Simulation summary

[r2SCAN+rVV10] Tl2GeO3 in Cmc21: vibrational free energy (50 K) = 49 meV/atom, vibrational free energy (100 K) = 43 meV/atom, vibrational free energy (200 K) = 22 meV/atom, vibrational free energy (298 K) = -7 meV/atom, vibrational free energy (600 K) = -137 meV/atom, vibrational free energy (1000 K) = -366 meV/atom
[r2SCAN] Ag1 Bi1 F4 in P4/mmm, #123: vibrational free energy (50 K) = 33 meV/atom, vibrational free energy (100 K) = 29 meV/atom, vibrational free energy (200 K) = 9 meV/atom, vibrational free energy (298 K) = -21 meV/atom, vibrational free energy (600 K) = -155 meV/atom, vibrational free energy (1000 K) = -392 meV/atom
[r2SCAN] Mg2B2O5 in P-1: vibrational free energy (50 K) = 106 meV/atom, vibrational free energy (100 K) = 105 meV/atom, vibrational free energy (200 K) = 101 meV/atom, vibrational free energy (298 K) = 91 meV/atom, vibrational free energy (600 K) = 31 meV/atom, vibrational free energy (1000 K) = -98 meV/atom
[r2SCAN+rVV10] K2 P2 Si1 in Ibam, #72: vibrational free energy (50 K) = 39 meV/atom, vibrational free energy (100 K) = 35 meV/atom, vibrational free energy (200 K) = 17 meV/atom, vibrational free energy (298 K) = -10 meV/atom, vibrational free energy (600 K) = -136 meV/atom, vibrational free energy (1000 K) = -361 meV/atom